* Ru(0001) with 1 ML of H in fcc sites, C atom (bonded to 2 H, N and C; one of 4 alike) of intact adsorbed SiH2(NEt2)2, adsorbed at an areal density of 0.63/nm²: PBEsol ΔSCF on r2SCAN+rVV10 geometries (remark: its lab check passed, but had no case like this; at best metastable, as a reacted form is lower) core-level C 1s binding energy (from the Fermi level, calibrated to one measured line) 285.48 eV
* clean (111) surface of copper, C atom (bonded to 3 F and I) of intact adsorbed CF3I, adsorbed at an areal density of 1.14/nm²: PBEsol ΔSCF on r2SCAN+rVV10 geometries (remark: its lab check passed, but had no case like this) core-level C 1s binding energy (from the Fermi level, calibrated to one measured line) 289.62 eV